DFT results

- CaMgZn2Al [I-4m2]: r²SCAN lowest optical phonon at the zone centre (negative if imaginary) 107.7 cm⁻¹
- Hf5TiS6 [P-62m], ε_biax = +2% in the (0001) plane, all other strains zero: HSE lowest optical phonon at the zone centre (negative if imaginary) 123.5 cm⁻¹
- W2MoAl [P42/mmc]: PET-OMAD-S (machine-learned potential) lowest optical phonon at the zone centre (negative if imaginary) 118.3 cm⁻¹
- ordered Mg0.25Hg0.75S0.75Te0.25 [Pmn21], same cell size and shape as CdHg3S3Te: PET-OMat-S+D3(BJ) (machine-learned potential) lowest optical phonon at the zone centre (negative if imaginary) 15.43 cm⁻¹
- ordered Si1.5Ge0.5C3 [Cm], -1.5% biaxial strain parallel to (100): HSE lowest optical phonon at the zone centre (negative if imaginary) 172.2 cm⁻¹
- Ba2LaRuO6 [R-3]: SevenNet-0 (machine-learned potential) (remark: not the ground state) lowest optical phonon at the zone centre (negative if imaginary) 20.57 cm⁻¹
- Ta3AlC [Cmcm]: PET-OMAD-S (machine-learned potential) lowest optical phonon at the zone centre (negative if imaginary) 85.00 cm⁻¹
- HgZnSi2Bi4 [I-4]: GGA-PBEsol lowest optical phonon at the zone centre (negative if imaginary) 11.61 cm⁻¹
- AuAlTe2 [I-42d]: SevenNet-l3i5 (machine-learned potential) lowest optical phonon at the zone centre (negative if imaginary) 30.33 cm⁻¹
- TiCuAl [P63/mmc]: EAM (force field) (remark: doubtful: it relaxed to a cell whose proportions differ from the given one's by over 8%) lowest optical phonon at the zone centre (negative if imaginary) -54.68 cm⁻¹
- La2Sc2Si2N [I4/mmm]: PET-MAD-S 1.6 (machine-learned potential) lowest optical phonon at the zone centre (negative if imaginary) 89.22 cm⁻¹
- rock salt titanium monocarbide, -1.5% axial strain in the [001] direction: MEAM (force field) lowest optical phonon at the zone centre (negative if imaginary) 676.6 cm⁻¹